r2SCAN meta-GGA run on KNi3Sn5 in P6/mmm finished: density = 6.20 g cm⁻³, E_compound − E_competing phases = 38 meV per atom, cohesive energy (E_coh) = 3.64 eV per atom, D(EF) = 0.61 per eV per atom
r2SCAN+rVV10 run on monoclinic Pa3NaO8 in C2/m, #12 finished: density = 8.98 g cm⁻³, cohesive energy (E_coh) = 7.46 eV per atom
r2SCAN+rVV10 run on tetragonal CuNa2KO2 in I4mm, #107 finished: density = 3.03 g cm⁻³, E_compound − E_competing phases = 6 meV per atom, cohesive energy (E_coh) = 3.42 eV per atom
r2SCAN+rVV10 run on TlInCl2 in R-3m finished: density = 5.08 g cm⁻³, E_compound − E_competing phases = 87 meV per atom, cohesive energy (E_coh) = 2.95 eV per atom
r2SCAN meta-GGA run on FeTeS in P213 finished: density = 7.13 g cm⁻³, E_compound − E_competing phases = 179 meV per atom, cohesive energy (E_coh) = 3.48 eV per atom
r2SCAN meta-GGA run on tetragonal IrRb3O4 in I4/mmm, #139 finished: density = 5.32 g cm⁻³
r2SCAN+rVV10 run on monoclinic thallium(I) oxalate in P2_1/c, #14 finished: density = 6.76 g cm⁻³, E_compound − E_competing phases = 39 meV per atom, cohesive energy (E_coh) = 5.09 eV per atom
r2SCAN meta-GGA run on cubic sodium thioantimonite in P2_13, #198 finished: density = 2.93 g cm⁻³, E_compound − E_competing phases = 8 meV per atom, cohesive energy (E_coh) = 3.13 eV per atom
r2SCAN meta-GGA run on Na2S in P-62m finished: density = 2.06 g cm⁻³, E_compound − E_competing phases = 42 meV per atom, cohesive energy (E_coh) = 2.93 eV per atom; vs experiment: Na2S (Fm-3m): cohesive energy 2.94 eV per atom (heats of formation); Na2S (cubic, Fm-3m): density 1.856 g/cm³ (287 K)
r2SCAN+rVV10 run on pyrite-type magnesium peroxide finished: density = 3.34 g cm⁻³, E_compound − E_competing phases = 109 meV per atom, cohesive energy (E_coh) = 4.44 eV per atom; vs experiment: density 3.3 g/cm³, cohesive energy 303.6 kcal/mol, or 4.388 eV per atom (single crystal, atomization enthalpy at 298.15 K)
r2SCAN meta-GGA run on rhombohedral WPbBa2O6 in R-3, #148 finished: density = 7.83 g cm⁻³, E_compound − E_competing phases = 63 meV per atom, cohesive energy (E_coh) = 5.74 eV per atom
r2SCAN meta-GGA run on AgPbF in F-43m finished: density = 8.98 g cm⁻³, E_compound − E_competing phases = 614 meV per atom, cohesive energy (E_coh) = 2.85 eV per atom, D(EF) = 0.19 per eV per atom
r2SCAN meta-GGA run on hexagonal Rh3SrB2 in P6/mmm, #191 finished: density = 8.58 g cm⁻³, E_compound − E_competing phases = -1 meV per atom, cohesive energy (E_coh) = 5.67 eV per atom, D(EF) = 0.20 per eV per atom
r2SCAN meta-GGA run on defect chalcopyrite zinc gallium selenide in I-4, #82 finished: density = 5.11 g cm⁻³, E_compound − E_competing phases = -26 meV per atom, cohesive energy (E_coh) = 3.24 eV per atom; vs experiment: density 5.21 g/cm³ (defect chalcopyrite, structure uncertain)
r2SCAN meta-GGA run on triclinic Rh4Co2Nb3B6 in P1, #1 finished: density = 9.05 g cm⁻³, cohesive energy (E_coh) = 6.39 eV per atom, D(EF) = 0.33 per eV per atom
vdW-DF3-opt2 run on tetragonal SnCaS2 in P4/mmm, #123 finished: density = 3.91 g cm⁻³, E_compound − E_competing phases = 29 meV per atom, D(EF) = 0.00 per eV per atom
r2SCAN+rVV10 run on SrRuP in P4/nmm finished: density = 5.06 g cm⁻³, E_compound − E_competing phases = 25 meV per atom, cohesive energy (E_coh) = 5.00 eV per atom, D(EF) = 0.57 per eV per atom
r2SCAN meta-GGA run on trigonal La4O4SeS in P-3m1, #164 finished: density = 5.97 g cm⁻³, E_compound − E_competing phases = 0 meV per atom, cohesive energy (E_coh) = 6.68 eV per atom
r2SCAN+D4 run on monoclinic BiOHS in P2_1, #4 finished: density = 6.78 g cm⁻³, E_compound − E_competing phases = 35 meV per atom
GGA-PBEsol run on cubic BiRhLi2 in F-43m, #216 finished: density = 8.43 g cm⁻³, D(EF) = 0.48 per eV per atom
r2SCAN meta-GGA run on orthorhombic TaCsB2O6 in Pmn2_1, #31 finished: density = 4.90 g cm⁻³, cohesive energy (E_coh) = 6.60 eV per atom
r2SCAN+rVV10 run on CsSiBr3 in R3m finished: density = 3.87 g cm⁻³, E_compound − E_competing phases = 139 meV per atom, cohesive energy (E_coh) = 3.14 eV per atom
r2SCAN meta-GGA run on hexagonal dipotassium diselenide in P6_3/m, #176 finished: density = 2.90 g cm⁻³, E_compound − E_competing phases = 34 meV per atom, cohesive energy (E_coh) = 2.77 eV per atom, D(EF) = 0.39 per eV per atom
GGA-PBEsol run on cubic GaLiKCsF6 in F-43m, #216 finished: density = 4.27 g cm⁻³
r2SCAN meta-GGA run on Ta2MoH2 in Imm2 finished: density = 13.50 g cm⁻³, cohesive energy (E_coh) = 5.39 eV per atom, D(EF) = 0.263 per eV per atom
GGA-PBE run on cubic RuLu3H8 in Pm-3m, #221 finished: density = 9.28 g cm⁻³, E_compound − E_competing phases = 154 meV per atom, cohesive energy (E_coh) = 3.51 eV per atom, D(EF) = 0.39 per eV per atom
r2SCAN meta-GGA run on tetragonal RuFe2Tc3Ge2 in P-4m2, #115 finished: density = 10.13 g cm⁻³, E_compound − E_competing phases = 10 meV per atom, cohesive energy (E_coh) = 5.40 eV per atom, D(EF) = 0.65 per eV per atom
r2SCAN+rVV10 run on tetragonal tungsten trioxide in I4mm, #107 finished: density = 6.07 g cm⁻³, E_compound − E_competing phases = 162 meV per atom, cohesive energy (E_coh) = 6.41 eV per atom; vs experiment: WO3 (P21/c): density 7.16 g/cm³ (crystalline, approximate), cohesive energy 2439.8 kJ/mol (atomisation enthalpy at 298 K)
GGA-PBEsol run on tetragonal HfGeS in P4/nmm, #129 finished: density = 9.27 g cm⁻³, D(EF) = 0.16 per eV per atom; vs experiment: density 9.09 g/cm³ (tetragonal, X-ray density)
r2SCAN meta-GGA run on tetragonal Al3Ga2Au in P4/nmm, #129, no spin finished: density = 6.50 g cm⁻³, cohesive energy (E_coh) = 3.47 eV per atom, D(EF) = 0.318 per eV per atom
r2SCAN+rVV10 run on rhombohedral TlMgAs in R-3m, #166 finished: density = 6.38 g cm⁻³, E_compound − E_competing phases = 8 meV per atom, cohesive energy (E_coh) = 2.85 eV per atom, D(EF) = 0.055 per eV per atom
rev-vdW-DF2 run on tetragonal ThTe4 in I4/mmm, #139 finished: density = 7.74 g cm⁻³, E_compound − E_competing phases = 42 meV per atom, D(EF) = 0.54 per eV per atom